compound, symmetry, case, method, remark, formation energy [eV]
In₅Ga₂P₇ (indium gallium phosphide), Cm, "neutral Ga on the P site (GaP) (site 2 of 4), 28-atom cell, from the pure elements", PET-OMat-S (machine-learned potential), -, 1.98
schiavinatoite (BNbO₄), -, "neutral B monovacancy (VB), 36-atom cell, from the pure elements", optB86b-vdW, doubtful: it includes the strain energy of another functional's geometry, 11.08
kesterite-type Cu₂ZnSnS₄, -, "neutral Sn monovacancy (VSn), 32-atom cell, from the pure elements", GGA-PBE, -, 3.07
MoSeTe, P6̄m2, "neutral Se on the Te site (SeTe), 24-atom cell, from the pure elements", rev-vdW-DF2, -, -0.72